Calculated properties

When a Ga atom (bonded to 4 O; 3.39 Å from the defect) at an O vacancy holding two H (charge 0; as two H on metals; the missing O was bonded to 2 In and 2 Zn; nearest metals Zn at 1.8 Å, In at 2.2 Å, In at 2.4 Å, Zn at 3.0 Å and Ga at 3.4 Å) in amorphous In-Ga-Zn-O (In:Ga:Zn = 1:1:2) is calculated with DFT-r2SCAN (remark: not checked against measurements; a learned potential made the glass; with the core hole its sign may differ), the Ga 1s binding energy shift in the initial-state approximation, relative to the Ga mean in the pristine film is -0.40 eV and the initial-state gallium 1s core-electron binding energy minus that of the same atom without the defect is 0.06 eV.
We ran DFT-r2SCAN on a Ga atom (bonded to 4 O; 3.45 Å from the defect) at an O vacancy (charge 0; the missing O was bonded to 1 In, 1 Ga and 1 Zn; nearest metals Ga at 1.8 Å, In at 2.1 Å, Zn at 2.4 Å, Ga at 2.8 Å and Ga at 3.2 Å) in InGaZnO4 in the amorphous state (remark: not checked against measurements; a learned potential made the glass; it may ionize in a larger cell; with the core hole its sign may differ) and found that its Ga 1s binding energy shift in the initial-state approximation, relative to the Ga mean in the pristine film is -0.01 eV and its initial-state gallium 1s core-electron binding energy minus that of the same atom without the defect is -0.05 eV.
We ran DFT-r2SCAN on a Ga atom (bonded to 4 O; 3.21 Å from the defect) at interstitial H (charge -1; as H on metal; nearest metals Zn at 1.8 Å, In at 1.9 Å, Ga at 2.7 Å, In at 3.2 Å and Ga at 3.2 Å) in amorphous In-Ga-Zn oxide (In:Ga:Zn = 1:3:2) (remark: not checked against measurements; a learned potential made the glass; usually not the lowest form at this charge; without the cell's charged background, about 0.2 eV higher per unit of positive charge; with the core hole its sign may differ) and found that its Ga 1s binding energy shift in the initial-state approximation, relative to the Ga mean in the pristine film is -0.08 eV and its initial-state gallium 1s core-electron binding energy minus that of the same atom without the defect is -0.21 eV.
When a Ga atom (bonded to 4 O; 3.33 Å from the defect) at interstitial H (charge -1; as H on metal; nearest metals Ga at 1.6 Å, Ga at 2.1 Å, Ga at 3.0 Å, Ga at 3.1 Å and Zn at 3.3 Å) in amorphous Ga-Zn oxide (Ga:Zn = 5:1) is calculated with DFT-r2SCAN (remark: not checked against measurements; a learned potential made the glass; usually not the lowest form at this charge; includes a lasting rearrangement of the glass; without the cell's charged background, about 0.2 eV higher per unit of positive charge; with the core hole its sign may differ), the Ga 1s binding energy shift in the initial-state approximation, relative to the Ga mean in the pristine film is 0.11 eV and the initial-state gallium 1s core-electron binding energy minus that of the same atom without the defect is 0.01 eV.
We ran DFT-r2SCAN on a Ga atom (bonded to 4 O; 3.39 Å from the defect) at interstitial H (charge +1; as a hydroxyl; nearest metals Ga at 2.4 Å, Ga at 2.6 Å, Ga at 2.6 Å, Ga at 3.1 Å and Ga at 3.4 Å) in Ga2O3 in the amorphous state (remark: not checked against measurements; a learned potential made the glass; includes a lasting rearrangement of the glass; without the cell's charged background, about 0.2 eV higher per unit of positive charge; with the core hole its sign may differ) and found that its Ga 1s binding energy shift in the initial-state approximation, relative to the Ga mean in the pristine film is 0.10 eV and its initial-state gallium 1s core-electron binding energy minus that of the same atom without the defect is 0.03 eV.
When a Ga atom (bonded to 4 O; 3.74 Å from the defect) at an O vacancy (charge +2; the missing O was bonded to 4 In; nearest metals In at 2.0 Å, In at 2.2 Å, In at 2.5 Å, Ga at 3.2 Å and In at 3.5 Å) in amorphous In-Ga oxide (In:Ga = 1:2) is calculated with DFT-r2SCAN (remark: not checked against measurements; a learned potential made the glass; includes a lasting rearrangement of the glass; without the cell's charged background, about 0.2 eV higher per unit of positive charge; with the core hole its sign may differ), the Ga 1s binding energy shift in the initial-state approximation, relative to the Ga mean in the pristine film is -0.19 eV and the initial-state gallium 1s core-electron binding energy minus that of the same atom without the defect is -0.11 eV.
We ran DFT-r2SCAN on a Ga atom (bonded to 5 O; 3.80 Å from the defect) at interstitial H (charge -1; as H on metal; nearest metals Zn at 1.6 Å, Ga at 2.6 Å, Ga at 2.7 Å, Ga at 3.1 Å and Ga at 3.1 Å) in amorphous In-Ga-Zn-O (In:Ga:Zn = 2:3:1) (remark: not checked against measurements; a learned potential made the glass; usually not the lowest form at this charge; without the cell's charged background, about 0.2 eV higher per unit of positive charge; with the core hole its sign may differ) and found that its Ga 1s binding energy shift in the initial-state approximation, relative to the Ga mean in the pristine film is -0.17 eV and its initial-state gallium 1s core-electron binding energy minus that of the same atom without the defect is -0.19 eV.
When a Ga atom (neighbours O at 1.83, 1.84 and 1.84 Å; H at 1.68 Å; nearest metal Zn at 3.01 Å; 1.68 Å from the defect) at an O vacancy holding one H (charge -1; as H on metal; the missing O was bonded to 2 Ga and 1 Zn; nearest metals Zn at 1.6 Å, Ga at 1.8 Å, Zn at 3.0 Å, Ga at 3.2 Å and Zn at 3.3 Å) in a-Ga-Zn-O (cation ratio Ga:Zn = 1:2) is calculated with DFT-r2SCAN (remark: not checked against measurements; a learned potential made the glass; metals trap two of the electrons, and in HSE06 such forms are almost never as stable as charge +1; without the cell's charged background, about 0.2 eV higher per unit of positive charge; with the core hole its sign may differ), the Ga 1s binding energy shift in the initial-state approximation, relative to the Ga mean in the pristine film is 0.84 eV and the initial-state gallium 1s core-electron binding energy minus that of the same atom without the defect is 0.51 eV.
We ran DFT-r2SCAN on a Ga atom (bonded to 4 O; 3.28 Å from the defect) at an O vacancy holding one H (charge -1; as H on metal; the missing O was bonded to 1 Ga and 2 Zn; nearest metals Ga at 1.5 Å, Zn at 1.7 Å, Zn at 1.8 Å, Zn at 2.7 Å and Ga at 3.3 Å) in amorphous In-Ga-Zn-O (In:Ga:Zn = 1:3:6) (remark: not checked against measurements; a learned potential made the glass; metals trap two of the electrons, and in HSE06 such forms are almost never as stable as charge +1; without the cell's charged background, about 0.2 eV higher per unit of positive charge; with the core hole its sign may differ) and found that its Ga 1s binding energy shift in the initial-state approximation, relative to the Ga mean in the pristine film is 0.08 eV and its initial-state gallium 1s core-electron binding energy minus that of the same atom without the defect is 0.10 eV.
When a Ga atom (bonded to 5 O; 3.32 Å from the defect) at an O vacancy (charge +2; the missing O was bonded to 3 In and 1 Ga; nearest metals Ga at 2.1 Å, In at 2.2 Å, In at 2.6 Å, In at 2.6 Å and Ga at 3.3 Å) in a-In-Ga-O (cation ratio In:Ga = 2:1) is calculated with DFT-r2SCAN (remark: not checked against measurements; a learned potential made the glass; without the cell's charged background, about 0.2 eV higher per unit of positive charge; with the core hole its sign may differ), the Ga 1s binding energy shift in the initial-state approximation, relative to the Ga mean in the pristine film is 0.04 eV and the initial-state gallium 1s core-electron binding energy minus that of the same atom without the defect is 0.09 eV.
We ran DFT-r2SCAN on a Ga atom (bonded to 4 O; 3.02 Å from the defect) at an O vacancy holding one H (charge -1; as H on metal; the missing O was bonded to 1 In, 1 Ga and 1 Zn; nearest metals Zn at 1.9 Å, In at 2.2 Å, Ga at 2.4 Å, Ga at 3.0 Å and Ga at 3.4 Å) in amorphous In-Ga-Zn-O (In:Ga:Zn = 2:1:1) (remark: not checked against measurements; a learned potential made the glass; metals trap two of the electrons, and in HSE06 such forms are almost never as stable as charge +1; includes a lasting rearrangement of the glass; without the cell's charged background, about 0.2 eV higher per unit of positive charge; with the core hole its sign may differ) and found that its Ga 1s binding energy shift in the initial-state approximation, relative to the Ga mean in the pristine film is -0.03 eV and its initial-state gallium 1s core-electron binding energy minus that of the same atom without the defect is -0.45 eV.